compound  symmetry  case  functional  result
Sn₂GeSi₃N₈  No. 6  -  DFT-PBE  E_form -0.35 eV/atom
Cd₂ZnSTe₂  No. 8  (010) face, 4.4 Å film  PBE0@PBE  calculated minimum direct energy gap 3.663 eV
ZrSnSe4  C2/m  sheet, 1 layer  vdW-DF-cx  work function 5.93 eV
PbSnO₂  No. 129  2D form, 4 layers  PBE+D3(BJ)  cleavage energy Ecl 0.56 J m-2